crystal; symmetry; case; method; remark; result
(001) monoclinic ScMoO4F surface; C2/m; thickness t = 14.8 Å; DFT (LDA); doubtful: it includes the strain energy of another functional's geometry; surface energy 0.51 J/m2
FeRh2Al8; -; (001) film, about 11 Å thick (on the ordered crystal's own axes), with In for the outermost Al; DFT-PBEsol; doubtful; "spin polarisation near the Fermi level 5.77 %; largest spin moment on one atom 0.328 μB"
(100) tetragonal TiAu4 surface; I4/m; thickness t = 9.7 Å; PET-MAD-S 1.6 (machine-learned potential); -; surface energy 1.63 J/m2
Li4IrO5; I4/m; F substituting for O (next to 1 Ir and 5 Li), 6.67% F; r2SCAN+D3(BJ)-ATM; doubtful: the average over energy may be far from the value at the Fermi level itself, and can even change the other way; density of states within about 0.4 eV of the Fermi level 0.478 states/eV per atom
PdAgSb4; P4/mmm; -; DFT-PBEsol; -; bulk modulus 84 GPa
(010) monoclinic KCNSe surface; P21/c; thickness t = 3.7 Å; r2SCAN+D3(BJ)-ATM; -; electron affinity 1.21 eV
(010) monoclinic La3Al4Ge2 surface; C2/m; thickness t = 6.5 Å; rev-vdW-DF2; -; work function 3.95 eV
Zr2AlN; R-3m; (11-20) surface, 8.0 Å film; optB88-vdW; -; density of states within about 0.2 eV of the Fermi level 0.559 states/eV per atom
Ti3Pd4In2; P-3m1; (10-10) surface, 7.7 Å film; hybrid DFT (HSE06); -; work function 4.14 eV
monoclinic Sn2InSbTe5; P21; -; r2SCAN+rVV10; -; mean spacing of the layers 9.765 Å
monoclinic FeOBr; P2/c; neutral native Br interstitial (Br_{i}), 24 atoms per supercell; vdW-DF-cx; doubtful; largest spin moment on one atom 3.660 μB
TiTa2; I4/mmm; (110) surface, 11.6 Å film; hybrid DFT (HSE06); -; calculated band gap 0.00 eV
orthorhombic ordered Sc0.5In0.5N; Pmmm; neutral N-site vacancy (VN) (next to 6 In), 24-atom supercell, elemental reference states; DFT (LDA); doubtful: it includes the strain energy of another functional's geometry; defect formation energy 2.14 eV
(110) cubic NbNiCuAl surface; F-43m; thickness t = 4.2 Å; DFT (r2SCAN); -; density of states within about 0.2 eV of the Fermi level 0.972 states/eV per atom
cubic ScCoNiGa; F-43m; -; DFT (r2SCAN); -; lattice constant a 5.994 Å
LaRu2Sb2; -; (101)-cut slab, ≈8-Å-thick layer, indices in the ordered crystal's lattice basis; MS0; -; calculated band gap 0.00 eV
C15 TaV2; Fd-3m; substitutional Hf on the Ta site (Hf_{Ta}), substitution level 1/8; revTPSS; doubtful: it includes the strain energy of another functional's geometry; substitution energy 0.53 eV
cubic PdCu2Al; F-43m; -; vdW-DF-cx; -; "density of states within about 0.2 eV of the Fermi level 0.315 states/eV per atom; mean Fermi velocity 10.80 10⁵ m/s"
Mg4Co; C2/c; -; DFT-PBEsol; without LO-TO splitting; top optical phonon 282 cm-1
(100) orthorhombic WP2 surface; -; thickness t = 9.5 Å; hybrid DFT (HSE06); doubtful: it includes the strain energy of another functional's geometry; surface energy 2.74 J/m2
Ba4Sb3; I-43d; neutral Sb interstitial, 28-atom cell, Ba-rich; rMS-RPBEl; doubtful: it includes the strain energy of another functional's geometry; defect formation energy 2.23 eV
(11-20) rhombohedral ordered BaPd3Ga0.5Al0.5 surface; R-3; thickness t = 6.6 Å; DFT-PBEsol; -; "mean distance to the nearest neighbour 2.550 Å; distance between the film's outermost nuclei 6.074 Å; shortest distance between two atoms 2.410 Å"
(010) monoclinic SrCO3 surface; P21/m; thickness t = 7.6 Å; DFT (LDA); -; calculated smallest direct gap 3.671 eV
CrNi5; P-62m; (10-10) surface, 3.7 Å film; HISS; doubtful: it includes the strain energy of another functional's geometry; surface energy 1.19 J/m2